crystal  space group  system  method  remark  result
CuMnZrS4  Imma, no. 74  As-for-S substitution (next to 1 Cu, 1 Mn and 2 Zr), 1 in every 16 substituted  r²SCAN  -  substitution energy 2.05 eV
Ni6ZnAl8  R-3, no. 148  neutral O at an interstitial site, supercell size: 60 atoms  PBEsol  doubtful  density of states N(E) averaged over approximately E_F ± 0.4 eV 0.335 states/eV per atom
double perovskite LiLa2ReO6  -  neutral Li-on-La antisite defect, supercell size: 40 atoms  HSE06  -  calculated widest DOS gap near the Fermi level E_F 1.631 eV; calculated energy of the lowest unoccupied state relative to the highest occupied state 1.103 eV; total spin moment per cell 6 μB; maximum atom-resolved spin moment 1.050 μB
InGa2N2As(010) surface  Imm2, no. 44  film 7.3 angstroms in thickness  r2SCAN+rVV10  -  work function φ 3.77 eV